First-principles data

crystal; system; method; remark; Bader charge of the reacting Ti atom at the transition state [e]; Bader charge of the reacting H atom at the transition state [e]
hydroxylated anatase-phase TiO2 (001), terminal OH site density 4.7 per nm²; reaction OH* + HCOOH → O2CH* + H2O (surface group's replacement), A = 1.28 nm² per surface cell; r2SCAN+rVV10; the saddle covers only a later part of the step; 2.31; 0.65